HSE06 on r2SCAN geometries run on a-InGaZnO4 (low density, 5.53 g/cc), O atom (bonded to 1 In, 1 Ga and 1 Zn; 2.86 Å from the defect) at interstitial H (charge -1; as H on metal; nearest metals Zn at 1.8 Å, In at 1.9 Å, Ga at 2.6 Å, Zn at 2.7 Å and Ga at 3.4 Å) (remark: such values missed their lab check; a learned potential made the glass; usually not the lowest form at this charge) finished: quadrupole coupling C_Q of ¹⁷O = 5.49 MHz